Compound  Space group  Functional  Bulk elastic modulus [GPa]
Zr2V3Pt  P63/mmc  MACE-MPA-0 (machine-learned potential)  137
monoclinic Ag2AsCsPRb3  Pm  MACE-MPA-0 (machine-learned potential)  19
cubic PtZn7  Fm-3m  PET-OMAD-S (machine-learned potential)  111
monoclinic La2SSe5Yb2  Cm  r²SCAN  69
monoclinic Ag2Ga4La3  C2/m  PET-OMat-S (machine-learned potential)  59
tetragonal BCaCo2P  I4mm  GGA-PBEsol  98
orthorhombic AsGa2In2P3  Cmm2  PET-OMat-S+D3(BJ) (machine-learned potential)  69
InSnSb  P3m1  SevenNet-l3i5 (machine-learned potential)  29
tetragonal Pt5ScZn4  P4/mmm  PET-OMat-S (machine-learned potential)  164
Al3GaS4Se2  Cm  r²SCAN  33
orthorhombic AuPSr  Cmc21  r²SCAN  45
monoclinic Hf2PdSbTi4  Pm  r²SCAN  129
trigonal AuNiSbSn  P3m1  MACE-MPA-0 (machine-learned potential)  88
orthorhombic NbO8Sc2V  Amm2  MACE-MPA-0 (machine-learned potential)  76
tetragonal CrGe2Mo5  P-4m2  SevenNet-l3i5 (machine-learned potential)  208
orthorhombic MoTa3W2  Cmmm  HSE  259